WOF4 + SiH2Cl2 → WO(SiHCl2)F3 + HF (silylation, gas phase) was studied in transition-state theory with Eckart tunneling on CCSD(T)//ωB97X-D3(BJ) (ωB97X-V for some structures) (remark: not checked against measurements; its basis overbinds saddles with such heavy atoms, so the barrier is probably too low), where its log10 of the bimolecular rate constant in cm³/(molecule·s) at 100 °C (high-pressure limit) equals -42.7, its log10 of the bimolecular rate constant in cm³/(molecule·s) at 200 °C (high-pressure limit) equals -36.7, its log10 of the bimolecular rate constant in cm³/(molecule·s) at 300 °C (high-pressure limit) equals -32.8 and its log10 of the bimolecular rate constant in cm³/(molecule·s) at 400 °C (high-pressure limit) equals -30.0.
Within RPBE, N diffusion along the coincidence interface of Ir(111) with N-terminated wurtzite AlN(000-1) (near-coincidence 4:3 cell, rotated through 30°, AlN layer under 1% and 1% in-plane strain) (remark: the same calculation in r2SCAN missed its lab check; an idealized interface) is found to have a migration activation energy E_m of the N interstitial along [-101] of 0.84 eV and a migration activation energy E_m of the N interstitial along [1-21] of 0.84 eV.
an isolated pair of neutral La and Re atoms (lowest electronic state found, relative to the separate atoms) was studied in scalar-relativistic Hartree-Fock (remark: not checked against measurements; lacks spin-orbit coupling, which matters here), where its pair interaction energy at an interatomic distance of 1.8 Å equals 8.433 eV, its pair interaction energy at an interatomic distance of 2 Å equals 3.620 eV and its pair interaction energy at an interatomic distance of 2.2 Å equals 1.765 eV.
Within optB88-vdW//rev-vdW-DF2, the reaction SiH3N(CH3)2* → N(CH3)2* + SiH3* on Si-terminated PtSi(011) (axes b < a < c) precovered with 5.1 F per nm² (1.58 nm² surface supercell) (remark: the same calculation in rev-vdW-DF2 missed its lab check on clean surfaces' barriers; the surface itself rearranges; the layer rearranges into a higher form than its reference, and a lower one may exist) is found to have an activation barrier relative to the adsorbed reactant of 0.84 eV.
Within r²SCAN, the recoil ejection of O from the surface of rearranged form of fluorinated β-Ga2O3(010), with terminal F and bridging F (θ = 50° from the outward normal, φ random over open azimuths, O with 3 O-Ga surface bonds sitting 1.75 Å beneath the highest atom, 1.37 nm² cell, T = 0 K) (remark: not checked against measurements) is found to have a single-point removal energy of neutral O with no geometry optimization of 7.98 eV.
the reaction Ni(CH2CHCH2)(Cp)* → Ni(CH2CHCH)(Cp)* + H* on Al-terminated NiAl(100) was studied in r2SCAN+rVV10//rev-vdW-DF2 (remark: this method puts whole depositions too far uphill), where its reaction energy with each species adsorbed separately equals -0.42 eV.
Within rev-vdW-DF2 with HSE06 band edges, interstitial potassium in cubic In4AsP3 (P-43m) (chemically ordered alloy, elemental reservoirs (Δμ_i = 0 for all species)) (remark: a lower state may be missing; not checked against measurements) is found to have a ΔH_f (E_F = E_VBM + E_g/2) of 1.11 eV and a q minimizing the formation energy E_f(q) at E_F = E_g/2 above the VBM of 1 e.
a free-standing (0001) film of 7 cation layers cut from α (corundum, R-3c) Al2O3 (indexed on a 4.8 × 4.8 × 13.0 Å cell, 2×2 cell, bare, doped with 2 Mg for Al and 1 O vacancy per 78 Å² cell, dopants in the outermost cation layer) was studied in one-shot HSE06 on r2SCAN+rVV10 orbitals and geometries (remark: the same calculation in r2SCAN+rVV10 missed its lab check), where its E_seg (vs. film center, < 0 favorable) equals -0.454 eV per Mg.
The Mn-Mn pair (Mn on Ru's site) in hexagonal Ru (P63/mmc) (supercell of 96 sites, pair 3.78 Å apart on sites 3.79 Å apart with 4 host neighbours in common, moments aligned parallel) was studied in r²SCAN, where its relaxation volume change ΔV_rel on pairing equals 0.0 Å³, its largest shift in position of any host atom equals 0.01 angstrom, its Mn Bader charge equals 0.68 e, its shortest manganese-ruthenium distance equals 2.64 angstrom and its distance of the manganese atom from its nominal lattice position equals 0.00 angstrom.
A Zn atom (bonded to 4 O; 2.34 Å from the defect) at interstitial H (charge +1; as a hydroxyl; nearest metals Ga at 2.2 Å, Zn at 2.3 Å, Zn at 2.3 Å, Zn at 2.7 Å and Zn at 2.8 Å) in amorphous mixed oxide of indium, gallium and zinc in the atomic proportions 1:3:6 was studied in HSE06 on r2SCAN geometries (remark: such values missed their lab check; a learned potential made the glass; includes a lasting rearrangement of the glass), where its ⁶⁷Zn quadrupolar coupling constant C_Q equals -16.0 MHz.
Within one-shot HSE06 on r2SCAN+rVV10 orbitals and geometries, a slab model of the orthorhombic Pca21 Hf0.5Zr0.5O2 (011) surface (free-standing, 12 cation layers) (polar axis [001], Hf planes alternating with Zr planes, 1×2 cell, 1 × (O²⁻ adsorbed on the + face, O²⁻ removed from the − face) per 75 Å² cell) (remark: not checked against measurements; the bare film is only metastable) is found to have a surface charge-pair formation energy E_f with respect to the clean film (per pair, negative when favoured) of -3.017 eV and an ionisation energy change ΔIE from the bare film (bulk band-edge reference, two-face average) of -0.13 eV.
Within LAK on r2SCAN geometries, an O atom (bonded to 1 Ga and 2 Zn at 1.81 to 1.94 Å) in amorphous ternary oxide containing gallium and zinc in a mole ratio of 1 to 2 (quenched sample no. 3, free of defects) (remark: such values missed their lab check; a learned potential made the glass) is found to have a ¹⁷O QCC (C_Q) of 4.39 MHz.
oxygen interstitial defect in amorphous In-Ga-Zn oxide of metal composition In:Ga:Zn = 2:1:2 (where the defect of charge 0 is a peroxide species, first O coordinated to Ga at 1.88 Å and In at 2.24 Å, second to In at 2.19 and 2.24 Å, E_F at the bottom of the conduction band, with respect to 1/2 O2) was studied in r²SCAN (remark: a learned potential made the glass; not checked against measurements, and a related check on crystals missed; one site in one model), where its energy required to form the defect in charge state 0 equals 0.87 eV.
An O atom (bonded to 3 In; 3.23 Å from the defect) at an O vacancy with one H 2.3 Å away (charge -1; as H on metal; the missing O was bonded to 3 In; the metals nearest to the vacant site are In at 1.5 Å, In at 1.9 Å, In at 2.3 Å, In at 3.1 Å and In at 3.5 Å) in amorphous In-Ga-Zn oxide (In:Ga:Zn = 10:1:1) was studied in HSE06 on r2SCAN geometries (remark: such values missed their lab check; a learned potential made the glass; it may ionize in a larger cell; metals trap two of the electrons, and in HSE06 such forms are almost never as stable as charge +1), where its ¹⁷O QCC (C_Q) equals 4.66 MHz.
A surface N atom (bonded to Si, and to Ta of the adsorbate; accepting an H bond from N; level with the adsorbate-free surface's top heavy atom) beside the adsorbed product of the step N-H* + TaCl5 → N-TaCl4* + HCl on β-Si3N4(0001) (6.0 NH2/nm², 6.0 NH/nm²) (coverage 0.67 × 10¹⁴ cm⁻²) was studied in r2SCAN ΔSCF on r2SCAN+rVV10 geometries (remark: its lab check passed, but had no case like this; the product may have lower forms), where its N 1s core-level binding energy (CLBE, from the surface's pre-adsorption vacuum level, aligned to one measured peak) equals 400.41 eV, its N 1s relative binding energy (substrate line set to zero) equals -0.01 eV, its initial-state contribution to the N 1s core-level shift relative to the substrate peak equals 0.38 eV and its screening component of the substrate-referenced nitrogen 1s binding-energy shift equals -0.39 eV.
zinc-blende-type GaN alloyed with Be and Hf at cation fractions of 8.33% and 8.33%, respectively (σ = 0, single SQS configuration, Ga40Be4Hf4N48) was studied in r²SCAN (remark: not checked against measurements), where its unit-cell edge length a equals 4.497 angstrom.